Simulation summary

- amorphous In-Ga-Zn-O (In:Ga:Zn = 2:3:1), O atom (bonded to 1 In, 2 Ga and 1 Zn; 2.72 Å from the defect) at interstitial H (charge -1; as H on metal; nearest metals In at 1.9 Å, In at 2.0 Å, Ga at 3.0 Å, Ga at 3.2 Å and In at 3.4 Å): r2SCAN (remark: not checked against measurements; a learned potential made the glass; the structure isn't a minimum in HSE06; usually not the lowest form at this charge; without the cell's charged background, about 0.2 eV higher per unit of positive charge; with the core hole its sign may differ) initial-state O 1s core-level shift (CLS) from the mean O binding energy in the defect-free film -0.21 eV, initial-state O 1s core-level binding energy shift relative to the same atom in the defect-free structure -0.55 eV
- amorphous InGaZnO4 with a low mass density of 5.24 g cm⁻³, O atom (bonded to 2 In and 2 Zn; 2.96 Å from the defect) at an O vacancy holding two H (charge 0; as two H on metals; the missing O was bonded to 1 In, 1 Ga and 1 Zn; nearest metals Ga at 1.7 Å, Zn at 2.0 Å, In at 2.6 Å, Zn at 3.0 Å and In at 3.6 Å): r2SCAN (remark: not checked against measurements; a learned potential made the glass; includes a lasting rearrangement of the glass; with the core hole its sign may differ) initial-state O 1s core-level shift (CLS) from the mean O binding energy in the defect-free film -0.39 eV, initial-state O 1s core-level binding energy shift relative to the same atom in the defect-free structure -0.07 eV
- amorphous In-Ga-Zn-O (In:Ga:Zn = 1:4:1), O atom (bonded to 1 In, 1 Ga and 2 Zn; 3.48 Å from the defect) at interstitial H (charge -1; as a hydroxyl; nearest metals Ga at 2.3 Å, Zn at 2.6 Å, Ga at 2.6 Å, In at 2.8 Å and Zn at 2.9 Å): r2SCAN (remark: not checked against measurements; a learned potential made the glass; metals trap two of the electrons, and in HSE06 such forms are almost never as stable as charge +1; includes a lasting rearrangement of the glass; without the cell's charged background, about 0.2 eV higher per unit of positive charge; with the core hole its sign may differ) initial-state O 1s core-level shift (CLS) from the mean O binding energy in the defect-free film 0.14 eV, initial-state O 1s core-level binding energy shift relative to the same atom in the defect-free structure 0.01 eV
- Ga2O3 (amorphous), O atom (bonded to 3 Ga; 3.90 Å from the defect) at interstitial H (charge -1; as H on metal; nearest metals Ga at 1.6 Å, Ga at 2.5 Å, Ga at 3.0 Å, Ga at 3.2 Å and Ga at 3.3 Å): r2SCAN (remark: not checked against measurements; a learned potential made the glass; usually not the lowest form at this charge; includes a lasting rearrangement of the glass; without the cell's charged background, about 0.2 eV higher per unit of positive charge; with the core hole its sign may differ) initial-state O 1s core-level shift (CLS) from the mean O binding energy in the defect-free film 0.46 eV, initial-state O 1s core-level binding energy shift relative to the same atom in the defect-free structure 0.07 eV
- amorphous In-Ga-Zn oxide (In:Ga:Zn = 1:3:6), O atom (bonded to 1 Ga and 3 Zn; 3.26 Å from the defect) at interstitial H (charge -1; as a hydroxyl; nearest metals Zn at 2.6 Å, Zn at 2.6 Å, Zn at 2.6 Å, Ga at 2.7 Å and Zn at 2.7 Å): r2SCAN (remark: not checked against measurements; a learned potential made the glass; metals trap two of the electrons, and in HSE06 such forms are almost never as stable as charge +1; includes a lasting rearrangement of the glass; without the cell's charged background, about 0.2 eV higher per unit of positive charge; with the core hole its sign may differ) initial-state O 1s core-level shift (CLS) from the mean O binding energy in the defect-free film 0.26 eV, initial-state O 1s core-level binding energy shift relative to the same atom in the defect-free structure -0.19 eV
- In-Ga-O in the amorphous phase (In:Ga at. ratio 3:1), O atom (of a hydroxyl; neighbours In at 2.16 Å (which has 5 O), In at 2.36 Å (7 O), In at 2.47 Å (6 O); H at 0.979 Å; 0.98 Å from the defect) at interstitial H (charge +1; as a hydroxyl; nearest metals In at 2.7 Å, In at 2.7 Å, In at 2.8 Å, In at 2.9 Å and In at 3.0 Å): r2SCAN (remark: not checked against measurements; a learned potential made the glass; includes a lasting rearrangement of the glass; without the cell's charged background, about 0.2 eV higher per unit of positive charge; with the core hole its sign may differ) initial-state O 1s core-level shift (CLS) from the mean O binding energy in the defect-free film 0.75 eV, initial-state O 1s core-level binding energy shift relative to the same atom in the defect-free structure 0.88 eV
- Ga-Zn-O in the amorphous phase (Ga:Zn at. ratio 1:2), O atom (bonded to 1 Ga and 3 Zn; 3.92 Å from the defect) at an O vacancy holding two H (charge 0; as two H on metals; the missing O was bonded to 2 Ga and 1 Zn; nearest metals Zn at 1.7 Å, Ga at 2.3 Å, Ga at 2.3 Å, Zn at 3.4 Å and Ga at 3.4 Å): r2SCAN (remark: not checked against measurements; a learned potential made the glass; with the core hole its sign may differ) initial-state O 1s core-level shift (CLS) from the mean O binding energy in the defect-free film -0.67 eV, initial-state O 1s core-level binding energy shift relative to the same atom in the defect-free structure 0.02 eV
- Ga-Zn-O in the amorphous phase (Ga:Zn at. ratio 2:1), O atom (bonded to 2 Ga and 1 Zn; 3.52 Å from the defect) at interstitial H (charge +1; as a hydroxyl; nearest metals Ga at 2.3 Å, Ga at 2.4 Å, Ga at 2.6 Å, Zn at 2.6 Å and Zn at 3.0 Å): r2SCAN (remark: not checked against measurements; a learned potential made the glass; without the cell's charged background, about 0.2 eV higher per unit of positive charge; with the core hole its sign may differ) initial-state O 1s core-level shift (CLS) from the mean O binding energy in the defect-free film 0.02 eV, initial-state O 1s core-level binding energy shift relative to the same atom in the defect-free structure -0.24 eV